Simulation summary

Al4NP2Sb (space group P1) / PET-OMAD-S (machine-learned potential) / Voigt–Reuss–Hill shear modulus: 35.01 GPa / VRH-averaged elastic modulus E: 90.39 GPa / max. Γ phonon freq. (computed cell): 757.2 cm⁻¹ / E − E(Pm order, 46% unlike pairs): -9.151 meV per atom / Poisson's ratio from the Hill-averaged bulk and shear moduli: 0.291 / longitudinal acoustic velocity (polycrystalline average): 6.121 km s⁻¹
Zr4C3 (space group R-3m, #166) / HSE06 / calculated energy band gap: 0.00 eV
SrCuInS3 (space group Cmcm, #63), uniaxial strain ∥ [001]: -0.5% / MACE-MPA-0+D3(BJ) (machine-learned potential) / mean atomic volume: 20.1 Å³/atom
Ni2Te (space group Cmcm, #63), cell parameters taken from Ni2Se / r2SCAN+rVV10 / mean NN distance: 2.422 Å / mean bond length between the Te site and its 4 nearest neighbours: 2.439 Å
La2SbSe (space group Fd-3m) / SevenNet-0 (machine-learned potential) / mean atomic volume: 31.8 Å³/atom
ZrGe3O8 (space group C2/m, #12) / HSE06@PBE / calculated energy band gap: 3.78 eV
Nb2MoWSe8 (space group Pm, #6), ε_biax = +2% in the (001) plane, all other strains zero / r2SCAN+D3(BJ) / smallest first-neighbour distance of tungsten: 2.551 Å / longest W–neighbour distance in the first coordination sphere: 2.562 Å
Ca2Pt2Hg (space group Immm), on the lattice of Ca2Pt2Zn / PBEsol / Debye temperature from elastic wave velocities: 210.2 K